With r2SCAN shifted to the HSE06 gap, we obtain for MnBa₂S₃F₂ [Pnma] a direct optical absorption coefficient α at λ = 589 nm of 12 per μm.
With r2SCAN shifted to the HSE06 gap, we obtain for Ag3TiF9 [Cc] a direct optical absorption coefficient α at λ = 589 nm of 13 per μm.
With r2SCAN shifted to the HSE06 gap, we obtain for PtRb₂C₂ [P-3m1] a direct optical absorption coefficient α at λ = 589 nm of 24 per μm.
Calculations on IrRuLi₄O₆ [C2] with r2SCAN shifted to the HSE06 gap yield a direct optical absorption coefficient α at λ = 589 nm of 26 per μm.